First-principles data

Task: estimate the SevenNet-l3i5 (machine-learned potential) result for K6O2Te [P-31m] (on the lattice of K6O2Se) (remark: without LO-TO splitting).
Answer: highest optical phonon frequency at Γ 310 cm⁻¹